Formula; Space group; Functional; Result
AgNiPdF₆; P4₂nm, No. 102; r²SCAN+U; "mean Bader effective charge Q_B of Ag 1.18 e; mean Bader effective charge Q_B of Ni 1.52 e; mean Bader effective charge Q_B of Pd 1.42 e; mean Bader effective charge Q_B of F -0.69 e"
BaAgScTe₃; P2₁/m, No. 11; r²SCAN+rVV10; "mean Bader atomic volume of silver 20.9 Å³; mean Bader atomic volume of barium 28.2 Å³; mean Bader atomic volume of scandium 12.0 Å³; mean Bader atomic volume of tellurium 41.7 Å³"
Ti₂ZnAl₃; Cmmm, No. 65; r²SCAN; density of electronic states at ε_F 0.48 per eV per atom
MnZn₂; P6/mmm, No. 191; r²SCAN; "reflectivity (450 nm) 51 %; reflectivity (550 nm) 53 %; reflectivity (633 nm) 56 %; reflectivity (650 nm) 56 %"